PBEsol on r²SCAN+rVV10 geometries run on a free-standing (001) film of 6 cation layers cut from tetragonal (P42/nmc) HfO2, indexed on a 3.6 × 3.6 × 5.2 Å cell, with 4 H2O taken up on each face per 25 Å² cell (remark: not checked against measurements; it may have no barrier to the lower form; only metastable) finished: ΔE vs. bulk m-phase (P21/c) and free H2O at 0 K = -127.9 meV per cation